Calculated properties

When InCu5Te (space group P4/mmm) (at the lattice parameters of Ni5InTe) is calculated with r²SCAN+rVV10, the computed band gap is 0.00 eV. When AlScO3 (space group R3c) is calculated with DD-RSH-CAM, the computed band gap is 8.35 eV.